DFT results

Task: estimate the MS1 result for a (100) slab of Cu1 Rh2 W1 (I4/mmm) (9.6 Å film).
Answer: workfunction 4.85 eV

Q: What does DFT-LDA give for a (010) slab of Al2 As2 In1 N1 (Cm) (5.6 Å film)?
A: The theoretical minimum vertical band gap is 0.740 eV.

Q: What does r2SCAN+rVV10 give for a (010) slab of Bi1 In2 Ir1 O8 (Cmmm) (6.9 Å film) (remark: not the ground state)?
A: The magnetic moment per atom is 0.17 μB/atom.

Task: estimate the HSE06 hybrid DFT result for a (110) slab of Pd1 Rh5 (P4/mmm) (5.7 Å film).
Answer: theoretical band gap 0.00 eV

Task: estimate the vdW-DF2 result for a (010) slab of Al4 Co1 Ni4 Ti1 (Cm) (4.1 Å film).
Answer: theoretical band gap 0.00 eV

Q: What does r2SCAN meta-GGA give for a (110) slab of As1 P1 Sr2 Zn1 (Cmc21) (4.1 Å film)?
A: The surface formation energy is 0.71 J m⁻².

Task: estimate the r2SCAN meta-GGA result for a N-for-O substitution (2-fold site) in Al2 Ge2 O8 Sr1 (P-3) (1 in 24).
Answer: substitutional energy 5.48 eV

Q: What does HSE06+D3 give for a nanosheet of I3 Sc1 (R-3) (1 layer)?
A: The conduction band minimum below the vacuum level is 3.62 eV.

Task: estimate the r2SCAN meta-GGA result for W substituting for V in VAl2B2O7 (R32) (1 in 4).
Answer: substitutional energy 6.11 eV

Task: estimate the r2SCAN meta-GGA result for the neutral Ge vacancy in C1 Ge2 La2 Mn2 (C2/m) (28-atom cell, from the pure elements) (remark: doubtful: the cells may be in different spin or electronic states, so their differences needn't come from the stated change).
Answer: defect formation energy -0.44 eV

Q: What does r2SCAN meta-GGA give for Zr5IrGa2 (I4/mmm)?
A: The DOS near EF (about ±0.4 eV) is 0.803 states/eV per atom.

Task: estimate the HSE03 result for neutral interstitial O in Ba1 O6 Os1 Te1 (P312) (27-atom cell).
Answer: theoretical widest DOS gap near the Fermi level EF 1.252 eV, theoretical HOMO-LUMO energy gap ΔEHL 1.252 eV, cell spin magnetic moment 2 Bohr magnetons and highest spin moment of any atom 0.612 Bohr magnetons

Task: estimate the r2SCAN meta-GGA result for a (001) slab of Mo1 V1 (P4/nmm) (12.2 Å film) (remark: doubtful: the cells may differ in a second way, such as a distortion that only some of them made, so their differences needn't come from the stated change).
Answer: DOS near EF (about ±0.2 eV) 1.240 states/eV per atom

Task: estimate the DFT (PBEsol) result for a neutral Li interstitial in CuPt-ordered InGaSb2 (R3m) (28-atom cell, from the pure elements).
Answer: defect formation energy -0.26 eV

Task: estimate the r2SCAN meta-GGA result for an Al-for-Zn substitution in Mn1 O6 Ti2 Zn1 (R3) (1 in 4).
Answer: highest spin moment of any atom 4.218 Bohr magnetons

Q: What does PET-OMat-S+D3(BJ) (machine-learned potential) give for Hf5 S1 Se9 (Cm)?
A: The bulk modulus K is 40 GPa.